DFT results

Q: What does r2SCAN on r2SCAN+rVV10 geometries give for an O atom (in C2H3O2; bonded to C; accepting an H bond from O) of reacted acetic acid (split into C2H3O2 (on Hf) and H (on O)) on bare amorphous HfO2 (coverage 0.84 per nm²) (remark: one small patch, and a learned potential made the glass; other products may be lower)?
A: The O Bader charge (ground state) is -1.21 e, the q_Bader(O) with the core hole (hole charge included) is -0.68 e and the ΔN_Bader of the adsorbate (core-hole state minus ground state, overestimates charge transfer) is 0.18.

Task: estimate the r2SCAN on r2SCAN+rVV10 geometries result for an O atom (in C7H17HfN2O2; bonded to C and Hf; one of 2 alike) of the adsorbed product of the step O-Hf(NEtMe)3* + HCOOH → O-Hf(NEtMe)2(O2CH)* + HNEtMe (earlier: Hf(NEtMe)4 binds at O-H and loses NEtMe as HNEtMe) on α-cristobalite SiO2(101) with 4.9 Q³ silanols/nm² (coverage 0.61 per nm²) (remark: the product may have lower forms; less sure, as electrons probably drifted into a level that the hole pulls down).
Answer: q_Bader(O) with the core hole (hole charge included) -0.70 e and ΔN_Bader of the adsorbate (core-hole state minus ground state, overestimates charge transfer) 0.13